* C₁₉H₁₃BrO₃S (P1̄), H vacancy, 2i position, fractional coordinates 0.44, 0.95, 0.29: r2SCAN+rVV10 with HSE06 band edges (remark: further charges may be stable) (−/0) charge transition level above the VBM 2.35 eV, (−/0) charge transition level below the CBM 1.17 eV
* AgBiP₂S₆ (P1̄), substitutional F on the S site, 2i position, fractional coordinates 0.18, 0.82, 0.08: hybrid DFT (HSE06) (+/3+) charge transition level above the VBM 0.05 eV, (+/3+) charge transition level below the CBM 1.86 eV, (−/+) charge transition level above the VBM 1.58 eV, (−/+) charge transition level below the CBM 0.33 eV
* wurtzite BeO (P63mc), B on Be's site next to Li on Be's site: hybrid DFT (HSE06) (0/+) charge transition level above the VBM 0.32 eV, (0/+) charge transition level below the CBM 9.26 eV, (2−/0) charge transition level above the VBM 7.94 eV, (2−/0) charge transition level below the CBM 1.64 eV
* Cs₂GeCl₆ (cesium hexachlorogermanate) (Fm3̄m), Ge interstitial: r2SCAN+rVV10 with HSE06 band edges (remark: further charges may be stable) (2+/4+) charge transition level above the VBM 1.83 eV, (2+/4+) charge transition level below the CBM 1.64 eV, (0/2+) charge transition level above the VBM 2.59 eV, (0/2+) charge transition level below the CBM 0.88 eV
* Ho₂Si₄CN₆ (P2₁/c), Ho vacancy, Wyckoff 4e, x = 0.17, y = 0.07, z = 0.91: r2SCAN with HSE06 band edges (remark: 4f levels left out) (3−/2−) charge transition level above the VBM 1.81 eV, (3−/2−) charge transition level below the CBM 2.62 eV
* HfZrO₄ (HZO) (Pc), substitutional Ga on the Hf site, long-range-ordered alloy: DFT (r2SCAN) (remark: some electrons of Ga_Hf(-3) may be the host's own; the host may rearrange around Ga_Hf(-3)) (3−/−) charge transition level above the VBM 4.52 eV
* Sb₄(P₂Se₆)₃ (P2₁/c), substitutional Br on the Se site, Wyckoff 4e, x = 0.43, y = 0.14, z = 0.38: r2SCAN+rVV10 with HSE06 band edges (−/+) charge transition level above the VBM 1.29 eV, (−/+) charge transition level below the CBM 0.78 eV
* C₃H₄BN₂Cl₃ (P1̄), Cl vacancy, 2i position, fractional coordinates 0.26, 0.25, 0.94: hybrid DFT (HSE06) (−/+) charge transition level above the VBM 2.90 eV, (−/+) charge transition level below the CBM 2.79 eV
* BaAgScSe3 (P21/m), Ag vacancy: hybrid DFT (HSE06) (−/0) charge transition level above the VBM 0.03 eV, (−/0) charge transition level below the CBM 1.39 eV
* AgCuAl₂Te₄ (I4̄2m), substitutional Sr on the Ag site: hybrid DFT (HSE06) (0/+) charge transition level above the VBM 1.47 eV, (0/+) charge transition level below the CBM 0.02 eV
* La₂MgZnTe₅ (Cmc2₁), substitutional N on the Te site, crystallographic site 4a located at 0, 0.29, 0.02: DD-RSH-CAM (remark: further charges may be stable) (−/+) charge transition level above the VBM 0.16 eV, (−/+) charge transition level below the CBM 1.24 eV
* tetragonal strontium titanate (I4/mcm), substitutional Mg on the Ti site: DFT (r2SCAN) (remark: sensitive to the host's soft mode; the perfect host can distort, which the reference lacks; the host may rearrange around Mg_Ti(0)) (2−/0) charge transition level above the VBM -0.14 eV
* Ba₄B₂ON₄ (Cmce), substitutional C on the N site: DD-RSH-CAM (0/+) charge transition level above the VBM 1.47 eV, (0/+) charge transition level below the CBM 3.44 eV, (−/0) charge transition level above the VBM 2.30 eV, (−/0) charge transition level below the CBM 2.60 eV
* Ba₄Ti₃O₁₀ (Fmm2), substitutional Ho on the Ba site, Wyckoff position 8c at (0, 0.07, 0): hybrid DFT (HSE06) (remark: further charges may be stable; 4f levels left out) (0/+) charge transition level above the VBM 3.64 eV, (0/+) charge transition level below the CBM 0.20 eV
* Cu2HfTe2Se (C2/m), Al on Hf's site: hybrid DFT (HSE06) (−/0) charge transition level above the VBM 0.02 eV, (−/0) charge transition level below the CBM 0.86 eV
* SrLaAsSe (R3m), La-on-Sr antisite: hybrid DFT (HSE06) (0/+) charge transition level above the VBM 1.35 eV, (0/+) charge transition level below the CBM 0.02 eV